{"formula": "MgBe8C3N2", "sg": "P-3m1", "case": "(0001) surface", "xc": "r²SCAN", "surface formation energy [J/m2]": 1.53}
{"formula": "Al2SiN3", "sg": "Pmn21", "xc": "r²SCAN", "density ρ [g/cm^3]": 3.09, "energy of cohesion [eV atom⁻¹]": 5.71}